Compound	Space group	System	Method	Remark	Result
AlBPSb	R3m, rhombohedral	-	hybrid DFT (HSE06)	doubtful: it includes the strain energy of another functional's geometry	enthalpy of formation -0.17 eV atom⁻¹
C4Hf2TaV	Cmmm, orthorhombic	-	DFT (r2SCAN)	-	volume 11.3 A^3/atom
ScPdGaAl4	P4/mmm	-	DFT-PBEsol	-	lowest zone-center optical phonon frequency (negative if imaginary) 119.1 cm-1; phonon-limited in-plane resistivity ρab at 300 K 10.86 μΩ·cm; phonon-limited electrical resistivity ρc at 300 K 23.36 μΩ·cm; EPC constant λ 0.309; electron mean free path at 300 K 11.67 nm
CuKMgSe2	P2/c, monoclinic	6 GPa	DFT-PBEsol	doubtful: two programs disagree under PBEsol	lowest zone-center optical phonon frequency (negative if imaginary) -47.44 cm-1
NbTi2Se6	R-3	-	DFT (LDA)	-	electronic DOS in a window of about ±0.2 eV centered on the Fermi energy 0.519 states/eV per atom
ordered In0.25Ga0.25Al0.5N	I-4, tetragonal	-	DFT-PBEsol	without LO-TO splitting	top zone-centre optical mode 707 cm-1
CsRbTe	P42/mmc, tetragonal	-	TASK	-	directional harmonic mean hole mass ⟨1/mh*⟩⁻¹ 2.360 mₑ
HfZrPtTe6	Cm	-	hybrid DFT (HSE06)	doubtful: it includes the strain energy of another functional's geometry	enthalpy of formation -0.81 eV atom⁻¹
Au2LaZn2	I4/mmm, tetragonal	uniaxial strain ε = +1.5% along [001]	HISS+SOC	-	calculated bandgap energy 0.00 eV
indium tribromide	C2/m, monoclinic	-	HSE06+D3	-	highest Γ-point phonon frequency of the simulation cell 205.4 cm-1
S2SeTe3Zn6	P3m1, trigonal	-	M06-2X	-	calculated direct gap Eg,dir 3.833 eV
AgAu4Sn3	Pmm2, orthorhombic	uniaxial strain ∥ [001]: +2%, transverse dimensions constant	rSCAN	-	electronic DOS in a window of about ±0.2 eV centered on the Fermi energy 0.374 states/eV per atom